| Formula | Case | Functional | Remark | c-axis longitudinal acoustic velocity with piezoelectric stiffening [km s⁻¹] |
|---|---|---|---|---|
| AlN in the wurtzite structure with 25% Mg and 25% Zr cation substitution and with doped and dopant-free cation planes alternating along c | stress-free, Al24Mg12Zr12N48 cell | PBEsol | - | 7.51 |
| Zn<sub>0.67</sub>Mg<sub>0.33</sub>O (wurtzite), Ga content 4.17% of cation sites, compensating cation vacancies 2.08% of cation sites | stress-free, one quasi-random Zn29Mg16Ga2O48 cell | HSE06 | not checked against measurements | 6.67 |
| wurtzite ZnO with 8.33% Cd on the cation sublattice | (0001) film at -1% biaxial strain, one quasi-random Zn44Cd4O48 cell | LDA | not checked against measurements | 6.54 |